transition-state theory on HSE06-D3(BJ)//r2SCAN+rVV10 gives the reaction [C4H10O2Si]H* + MoCl5 → [C4H10O2Si]MoCl4* + HCl at a full inhibitor layer of butyltrihydroxysilane (bound by Si(nBu)(OH)3 + H* → SiC4H11O2* + H2O; 2.8 per nm²) on amorphous SiO$_{2}$ with 4.1 OH/nm² (10 Pa gas pressure, 1.45 nm² cell) (remark: not checked against measurements; an unconfirmed saddle; one patch of a glass that a learned potential made; the separated products may be too high; the slab has a lower form; with estimated vibrations) a log10 of the site-normalized net reaction rate in s⁻¹ at 250 °C, with competing channels neglected of 0.5, a log10 of the site-normalized net reaction rate in s⁻¹ at 400 °C, with competing channels neglected of 0.3 and a log10 of the site-normalized net reaction rate in s⁻¹ at 550 °C, with competing channels neglected of 0.2.